Simulation summary

Q: What does r2SCAN give for Th<sub>31</sub>Tb (Pm-3m, #221)?
A: The formation energy is 0.01 eV per atom.

Task: estimate the r2SCAN+rVV10 result for the (110) surface plane of strontium copper tellurate (I4/m, #87) (against: InP) (remark: about 1.0 eV more on a face of like energy).
Answer: semilocal ionisation energy 3.84 eV and semilocal electron affinity 3.05 eV

Q: What does r2SCAN+rVV10 give for a neutral Ag vacancy in AgCd2AlTe4 (I-42m)?
A: The change of the net moment by a vacancy is 0.00 μB.

Q: What does r2SCAN+rVV10 give for pyrochlore Nd<sub>2</sub>Ce<sub>2</sub>O<sub>7</sub>?
A: The shear modulus is 68 GPa and the Young's modulus is 177 GPa.
When Nd2Ce2O7 (C-type rare earth structure, Ia-3) is measured, the Young's modulus is 126 GPa (ceramic, 94.6% dense pellet, likely corrected to full density, sound velocity).

Task: estimate the r2SCAN+rVV10 result for AlGa<sub>3</sub>O<sub>6</sub> (P-1, #2).
Answer: volume 10.1 Å³ per atom

Q: What does r2SCAN give for a neutral V<sub>Pt</sub> center in CdPt<sub>6</sub>Sc<sub>5</sub> (Immm, #71) (Pt-rich)?
A: The formation energy is 1.65 eV.

Q: What does the study of a defect in HSE06 (with r2SCAN+rVV10's lattice and size correction) give for a Ge<sub>Bi</sub> center in skippenite (Bi<sub>2</sub>TeSe<sub>2</sub>) (R-3m, #166)?
A: The defect's donor level by HSE06, below the conduction-band bottom is 0.72 eV, the defect's acceptor level by HSE06, above the valence-band top is 0.45 eV and the defect's deepest level by HSE06, from the nearer band edge is 0.45 eV.

Q: What does r2SCAN+rVV10 give for Sc2NiAl4Si2 (I4/mmm)?
A: The elongation of the equilibrium shape is 1, the flatness of the equilibrium shape is 1.02, the mean surface energy of the equilibrium shape is 1.48 J/m², the formation energy of a 5 nm particle is -0.408 eV per atom and the sphericity of the equilibrium shape is 0.95.

Task: estimate the r2SCAN result for V<sub>2</sub>Eu<sub>3</sub>O<sub>7</sub> (I4/mmm, #139).
Answer: density 7.61 g/cm³, energy above competing phases 5 meV/atom, cohesive energy 6.09 eV/atom and states at Fermi level 0.94 per eV per atom

Task: estimate the r2SCAN result for a dilute Ta solute in TiHfC (C2/m, #12).
Answer: heat of solution of Ta 0.16 eV, heat of solution of Ta at saturation 0.16 eV and change of volume by one atom of Ta -3.5 Å³

Task: estimate the r2SCAN, without spin-orbit coupling, over all directions result for α-bismuth oxide.
Answer: electron effective mass 0.79 electron masses

Q: What does r2SCANh give for Cu16In7Al8AsSe16S16 (P1)?
A: The formation energy is -0.74 eV per atom.

Q: What does r2SCAN+U+rVV10 give for Sn<sub>2</sub>MnI<sub>6</sub> (C2/m, #12)?
A: The density is 5.46 g/cm³ and the energy above competing phases is 12 meV/atom.

Task: estimate the r2SCAN result for the (10-11) surface of LaPt2B (P6222).
Answer: surface energy 1.39 J/m²

Q: What does r2SCAN give for AlSiP3 (Pnma)?
A: The formation energy is -0.38 eV per atom.

Task: estimate the r2SCAN result for GaIn<sub>2</sub>N<sub>3</sub> (Cmc2<sub>1</sub>, #36).
Answer: bulk modulus 157 GPa

Task: estimate the r2SCAN+rVV10 result for CrInO<sub>3</sub> (Pnma, #62).
Answer: density 6.86 g/cm³, energy above competing phases 31 meV/atom and cohesive energy 5.16 eV/atom

Q: What does r2SCAN give for Ti<sub>8</sub>C<sub>4</sub>O<sub>3</sub> (C2/m, #12)?
A: The bulk modulus is 223 GPa.

Task: estimate the RPBE result for the (010) surface of Th2CoC (Cmcm) (remark: on the Th side of (010), nearest to Co and Th, at a higher saddle than the lowest, with the bond at 1.19 Å).
Answer: transition-state energy for splitting N2 in RPBE 0.328 eV

Task: estimate the HSE06 result for Cd4TeSe2S (I-42m).
Answer: calculated band gap 1.52 eV

Q: What does a learned potential, harmonic, on a structure that the potential relaxed and DFT didn't give for Zn<sub>8</sub>Y<sub>2</sub>Ba<sub>2</sub>O<sub>13</sub> (Cm, #8)?
A: The lowest optical phonon at Γ (negative if imaginary) by a learned potential is -70 cm⁻¹, the highest phonon at Γ without the LO shift by a learned potential is 649 cm⁻¹, the lowest phonon among the waves that double the cell (negative if imaginary) by a learned potential is -71 cm⁻¹, the most imaginary phonon (negative, or 0 if there is none) by a learned potential is -71 cm⁻¹ and the top of the phonon spectrum by a learned potential is 666 cm⁻¹.

Task: estimate the r2SCAN result for Gd3AuO6 (P-1).
Answer: density 9.01 g/cm³, energy above competing phases -13 meV/atom and cohesive energy 6.14 eV/atom

Q: What does DD-RSH-CAM with spin-orbit coupling give for VZn<sub>2</sub>N<sub>3</sub> (Cmc2<sub>1</sub>, #36)?
A: The calculated excess of the least direct gap over the band gap by DD-RSH-CAM is 0.17 eV.

Task: estimate the r2SCAN result for Pd<sub>23</sub>TaSb<sub>12</sub>Te<sub>12</sub> (R3, #146).
Answer: volume 21.4 Å³ per atom

Q: What does r2SCAN give for half-Heusler CoMnSb?
A: The largest atomic moment is 3.69 μB, the magnetisation is 0.73 T, the size of the spin polarisation at Fermi level is 68 % and the lead of parallel spins over the best other order is 9 meV per magnetic atom.
Experiment gives it a saturation moment per atom of 1.4 μB (C1b).

Task: estimate the r2SCAN result for the (001) surface of Mg4VO5 (I4/m).
Answer: adsorption energy of H on an anion 1.67 eV

Q: What does r2SCAN+rVV10 give for MgBi<sub>2</sub>Ba<sub>3</sub>O<sub>9</sub> (P-3m1, #164)?
A: The formation energy is -2.26 eV per atom.

Task: estimate the r2SCAN result for orthorhombic zinc silicon nitride.
Answer: magnetic moment 0.00 μB per atom

Q: What does r2SCAN+rVV10 give for the (211) surface plane of Si<sub>7</sub>C (P-43m, #215)?
A: The surface energy is 1.38 J/m².

Q: What does r2SCAN+U give for Cr<sub>3</sub>Fe<sub>3</sub>Li<sub>4</sub>Sb<sub>2</sub>O<sub>16</sub> (Cm, #8)?
A: The density is 4.90 g/cm³ and the energy above competing phases is 8 meV/atom.

Task: estimate the r2SCAN result for a dilute Mo solute in GaCo<sub>10</sub>B<sub>3</sub> (Fm-3m, #225).
Answer: heat of solution of Mo -0.53 eV, heat of solution of Mo at saturation 0.05 eV and change of volume by one atom of Mo 0.5 Å³

Q: What does r2SCAN+rVV10 give for the (102) surface plane of In<sub>4</sub>Sb<sub>3</sub>Se (I-42m, #121)?
A: The surface energy is 0.44 J/m².